DFT results

Q: What does r2SCAN give for the (001) surface plane of AlBaBO₄ (space group #5)?
A: The surface energy γ is 0.95 J m⁻².

Task: estimate the PBEsol result for the (110) surface plane of fluorite-type CoSi₂ (space group #225) (spin-unpolarized).
Answer: surface energy γ 2.01 J m⁻²

Task: estimate the r2SCAN result for the (013) surface plane of MnHfAs (space group #62).
Answer: surface energy γ 1.64 J m⁻²

Task: estimate the r2SCAN result for the (010) surface plane of AgTb₂Si₃ (space group #69).
Answer: surface energy γ 1.29 J m⁻²

Task: estimate the PBEsol result for the (130) surface plane of C49 ZrSi₂.
Answer: surface energy γ 1.77 J m⁻²

Task: estimate the r2SCAN result for the (12-1) surface of MgZr6N (space group P-1).
Answer: surface energy γ 1.54 J m⁻²

Task: estimate the r2SCAN+rVV10 result for the (100) surface plane of PtSbI (space group #131).
Answer: surface energy γ 0.36 J m⁻²

Task: estimate the r2SCAN result for the (111) surface plane of Fe₂Ta₄N (space group #227).
Answer: surface energy γ 2.71 J m⁻²

Q: What does r2SCAN+rVV10 give for the (201) surface plane of Bi₂Rb₃I₆Br₃ (space group #14)?
A: The surface energy γ is 0.20 J m⁻².

Q: What does r2SCAN give for the (101̄0) surface plane of hexagonal K₂GeF₆ (space group #186)?
A: The surface energy γ is 0.28 J m⁻².

Q: What does r2SCAN give for the (311) surface plane of Au₅Cu₇ (space group #12)?
A: The surface energy γ is 1.17 J m⁻².

Task: estimate the r2SCAN result for the (332̄) surface plane of Cd₁₁Hg₁₂SrO₂₄ (space group #12).
Answer: surface energy γ 0.41 J m⁻²

Q: What does r2SCAN give for the (100) surface plane of ZnLa₂O₄ (space group #64) (remark: may be polar)?
A: The surface energy γ is 1.98 J m⁻².

Q: What does r2SCAN give for the (100) surface plane of In₃CuP₂Te₂ (space group #42)?
A: The surface energy γ is 0.46 J m⁻².

Task: estimate the r2SCAN+U result for the (100) surface plane of NiMgO₂ (space group #141).
Answer: surface energy γ 1.12 J m⁻²

Q: What does r2SCAN give for the (110) surface plane of SnCdNa₂S₄ (space group #31)?
A: The surface energy γ is 0.25 J m⁻².

Task: estimate the r2SCAN result for the (101) surface plane of CaSb₂Se₂F₄ (space group #139) (remark: perhaps lowered by a distortion).
Answer: surface energy γ 0.25 J m⁻²

Task: estimate the r2SCAN result for the (102̄) surface plane of Ta₃LuO₉ (space group #11).
Answer: surface energy γ 0.93 J m⁻²

Task: estimate the r2SCAN result for the (202̄1) surface plane of ZnTi₄N₂ (space group #194) (remark: perhaps lowered by a distortion).
Answer: surface energy γ 2.00 J m⁻²

Task: estimate the r2SCAN+rVV10 result for the (101̄7) surface plane of InYSe₃ (space group #160).
Answer: surface energy γ 0.62 J m⁻²

Q: What does r2SCAN give for the (132) surface plane of Ga₉Ag₂Ca₃ (space group #59)?
A: The surface energy γ is 0.84 J m⁻².

Q: What does r2SCAN+rVV10 give for the (011̄2) surface plane of Dy₃Se₂ (space group #166)?
A: The surface energy γ is 1.11 J m⁻².

Q: What does r2SCAN give for the (001) surface of NdNi2In (space group Pmma) (no spin)?
A: The surface energy γ is 0.75 J m⁻².

Task: estimate the r2SCAN result for the (101̄0) surface plane of SnAl₄C₄ (space group #186).
Answer: surface energy γ 1.65 J m⁻²

Measurements on TiO2 (brookite, Pbca) find a mean surface energy of 1 J/m² (calorimetry).
Task: estimate the r2SCAN result for the (121) surface of brookite TiO2 (space group Pbca).
Answer: surface energy γ 0.98 J m⁻²

Q: What does r2SCAN give for the (112) surface plane of MgCu₂GeSe₄ (space group #82) (remark: may be polar)?
A: The surface energy γ is 0.52 J m⁻².

Q: What does r2SCAN give for the (103) surface plane of SrBa₂O₃ (space group #71)?
A: The surface energy γ is 0.45 J m⁻².

Task: estimate the r2SCAN+U+rVV10 result for the (100) surface plane of MoNiSr₂O₆ (space group #87).
Answer: surface energy γ 1.32 J m⁻²

Task: estimate the r2SCAN result for the (001) surface of La11BiGa20O48 (space group F222).
Answer: surface energy γ 1.32 J m⁻²

Q: What does r2SCAN give for the (101̄2) surface plane of SrSiTeO₆ (space group #149) (remark: may be polar)?
A: The surface energy γ is 1.12 J m⁻².

Q: What does r2SCAN+rVV10 give for the (010) surface plane of PdK₂As₂ (space group #63)?
A: The surface energy γ is 0.34 J m⁻².

Q: What does r2SCAN give for the (130) surface of ScCu4Al (space group Cmmm)?
A: The surface energy γ is 1.68 J m⁻².